{"compound": "As₃GaIn₅Sb₃", "space_group": "Cm, monoclinic", "method": "DFT (r2SCAN)", "⟨dNN⟩ (Sb site, 4-fold coordination) [Å]": 2.774}
{"compound": "ordered Ga₀.₅Al₀.₅Sb", "space_group": "Cm, monoclinic", "method": "DFT (r2SCAN)", "⟨dNN⟩ (Sb site, 4-fold coordination) [Å]": 2.668}
{"compound": "O₁₁Sb₂SrTa₂", "space_group": "Cm, monoclinic", "method": "hybrid DFT (HSE06)", "⟨dNN⟩ (Sb site, 4-fold coordination) [Å]": 1.878}
{"compound": "AsGa₄In₃Sb₆", "space_group": "Cm, monoclinic", "method": "DFT (r2SCAN)", "⟨dNN⟩ (Sb site, 4-fold coordination) [Å]": 2.739}
{"compound": "AsB₂Sb", "space_group": "Cm, monoclinic", "method": "DFT (r2SCAN)", "⟨dNN⟩ (Sb site, 4-fold coordination) [Å]": 2.233}
{"compound": "Al₅As₇PSb₃", "space_group": "Pm, monoclinic", "method": "DFT (r2SCAN)", "⟨dNN⟩ (Sb site, 4-fold coordination) [Å]": 2.785}
{"compound": "SrTiSb2O8", "space_group": "C2/c", "method": "DFT (r2SCAN)", "⟨dNN⟩ (Sb site, 4-fold coordination) [Å]": 1.884}
{"compound": "AlGa₃N₃Sb", "space_group": "Pm, monoclinic", "method": "DFT (r2SCAN)", "⟨dNN⟩ (Sb site, 4-fold coordination) [Å]": 2.761}